Simulation summary

[HSE06] O3≡Ge• dangling bond near the GeO2/Ge(111) interface, within non-crystalline GeO2, 5.9 Å from interface no. 2 (remark: one site in one model; shallow levels aren't counted; its depth differs with its charge): charge state of lowest formation energy with EF at the germanium valence band edge = 1 e, charge state of lowest formation energy at the Ge conduction band minimum = -1 e